* luzonite AsCu3S4, magnesium on the copper site (site 1 of 2), 1/15 substitution: PBEsol average DOS within approximately ±0.4 eV of the Fermi level 0.275 states/eV per atom
* C5Ti4Zr2 (R-3m, No. 166): PBEsol average DOS within approximately ±0.4 eV of the Fermi level 0.469 states/eV per atom
* Mg6TiY (P4/mmm, No. 123), neutral titanium vacancy defect, cell size N_atoms = 32: SOGGA average DOS within approximately ±0.4 eV of the Fermi level 0.908 states/eV per atom, degree of spin polarisation around E_F 3.16 %, total spin moment per cell 2.493 μB, largest atomic spin magnetic moment 1.152 μB
* Al9NbTiW (Cm, No. 8): r²SCAN average DOS within approximately ±0.4 eV of the Fermi level 0.216 states/eV per atom
* TiAl3-type Pd3Ta, cadmium on the tantalum site, 1/9 substitution: SOGGA11 average DOS within approximately ±0.4 eV of the Fermi level 0.422 states/eV per atom
* CV3 (Pmmn, No. 59), neutral vanadium vacancy defect (15-fold site), cell size N_atoms = 32: PBEsol average DOS within approximately ±0.4 eV of the Fermi level 0.716 states/eV per atom
* BaPdSi2Sn (I4mm, No. 107): r²SCAN average DOS within approximately ±0.4 eV of the Fermi level 0.330 states/eV per atom
* Sr2Au3Ga4Bi (C222), Zn substituting for Au (5-fold site), 1 in 9: r²SCAN average DOS within approximately ±0.4 eV of the Fermi level 0.339 states/eV per atom
* Y3PdZn3Si2 (P31m), neutral Y vacancy, 27-atom cell: LDA average DOS within approximately ±0.4 eV of the Fermi level 0.462 states/eV per atom
* As5GeSc8 (I-4, No. 82): HISS average DOS within approximately ±0.4 eV of the Fermi level 0.768 states/eV per atom
* C3Hf8N2 (C2/m, No. 12), selenium on the carbon site (site 2 of 2), 1/6 substitution: HSE06 average DOS within approximately ±0.4 eV of the Fermi level 0.364 states/eV per atom
* L12 Pt3In (Pm-3m), Cd substituting for Pt, 1 in 24: r2SCAN+rVV10+SOC average DOS within approximately ±0.4 eV of the Fermi level 0.572 states/eV per atom
* A15 IrMo3, scandium on the iridium site, 1/8 substitution: GAM average DOS within approximately ±0.4 eV of the Fermi level 1.053 states/eV per atom
* Ca2Ge4Ir3Pd (P-4m2, No. 115): HSE06 average DOS within approximately ±0.4 eV of the Fermi level 0.434 states/eV per atom
* Pt6SbZn (P4/mmm, No. 123), neutral platinum vacancy defect (next to 8 Pt and 4 Zn), cell size N_atoms = 32: HSE06 average DOS within approximately ±0.4 eV of the Fermi level 0.389 states/eV per atom
* C2TaZr (R-3m, No. 166), titanium on the zirconium site, 1/8 substitution: BEEF-vdW average DOS within approximately ±0.4 eV of the Fermi level 0.274 states/eV per atom
* Cr2MnO8W (Cmmm, No. 65), neutral oxygen vacancy defect (next to 2 Cr and 1 Mn), cell size N_atoms = 24: r²SCAN (remark: not the ground state) average DOS within approximately ±0.4 eV of the Fermi level 0.171 states/eV per atom, degree of spin polarisation around E_F 96.07 %, total spin moment per cell 20 μB, largest atomic spin magnetic moment 3.504 μB
* MgPt4PdSb (P4/mmm), neutral Pd-on-Sb antisite, 28-atom cell: optB88-vdW average DOS within approximately ±0.4 eV of the Fermi level 0.681 states/eV per atom
* Hf2Ni2Ti (C2/m, No. 12), aluminum on the nickel site, 1/14 substitution: HSE06 average DOS within approximately ±0.4 eV of the Fermi level 0.760 states/eV per atom
* Ti8PdSi2Sb4 (C2), neutral Si interstitial, 30-atom cell: HSE06 average DOS within approximately ±0.4 eV of the Fermi level 0.486 states/eV per atom
* Al2CuO4 spinel, chlorine on the oxygen site, 12.5% Cl substitution: TASK average DOS within approximately ±0.4 eV of the Fermi level 0.252 states/eV per atom, degree of spin polarisation around E_F -80.27 %, total spin moment per cell 1 μB, largest atomic spin magnetic moment 0.447 μB
* In3Pt2 (P-3m1, No. 164), silver on the platinum site, 8.33% Ag substitution: OFR2 average DOS within approximately ±0.4 eV of the Fermi level 0.263 states/eV per atom
* Pd3PtSi4Sr2 (C222, No. 21), nickel on the palladium site (4-fold site), 1/9 substitution: r²SCAN average DOS within approximately ±0.4 eV of the Fermi level 0.444 states/eV per atom
* AgCu3Ni8Sn4 (P4/mmm, No. 123), arsenic on the tin site (next to 4 Ag, 2 Cu and 8 Ni), 1/8 substitution: PBEsol average DOS within approximately ±0.4 eV of the Fermi level 0.571 states/eV per atom
* FeSb3Zr5 (P63/mcm, No. 193), bismuth on the antimony site, 1/12 substitution: BEEF-vdW average DOS within approximately ±0.4 eV of the Fermi level 0.708 states/eV per atom, degree of spin polarisation around E_F -2.61 %
* AgMg4Y5 (P4/mmm, No. 123): HSE06 average DOS within approximately ±0.4 eV of the Fermi level 0.778 states/eV per atom
* Hf2Si (I4/mcm, No. 140), copper on the hafnium site, 25% Cu substitution: r2SCAN+SOC average DOS within approximately ±0.4 eV of the Fermi level 0.657 states/eV per atom
* HfN4Ti5V2 (Pm, No. 6): SCAN+rVV10 average DOS within approximately ±0.4 eV of the Fermi level 0.534 states/eV per atom
* FeGe2Nb (P4/nmm, No. 129), titanium on the niobium site, 1/8 substitution: r²SCAN average DOS within approximately ±0.4 eV of the Fermi level 0.364 states/eV per atom, degree of spin polarisation around E_F -29.62 %, total spin moment per cell 23.26 μB, largest atomic spin magnetic moment 2.881 μB
* Sn2Ta (I4/mcm, No. 140): WC average DOS within approximately ±0.4 eV of the Fermi level 0.577 states/eV per atom
* Ca2LiS6Y3 (C2/m, No. 12): SG4 average DOS within approximately ±0.4 eV of the Fermi level 0.282 states/eV per atom, formation energy referenced to the R-3m phases of CaYS2 and LiYS2 -5.317 meV/atom
* Ba2Ga6IrRu (Fm-3m, No. 225): HSE06 average DOS within approximately ±0.4 eV of the Fermi level 0.318 states/eV per atom